First-principles data

- rhombohedral InSe, bands: hse06, direction: fastest, kelvin: 300, field: 20, length: 50: ensemble Monte Carlo (on r2SCAN's valleys corrected by HSE06) mean electron velocity over the first 50 nm of travel (E = 20 kV/cm) 1.46 10⁷ cm/s, Monte Carlo electron mobility along the field 1400 cm² V⁻¹ s⁻¹
- TlGaP2 (I-42d), bands: hse06, direction: fastest, kelvin: 300, field: 20, length: 50, mass: 0.1: ensemble Monte Carlo (on r2SCAN's valleys corrected by HSE06, with an input set by hand) (remark: with an input chosen by hand) mean electron velocity over the first 50 nm of travel (E = 20 kV/cm) 1.77 10⁷ cm/s, Monte Carlo electron mobility along the field 2800 cm² V⁻¹ s⁻¹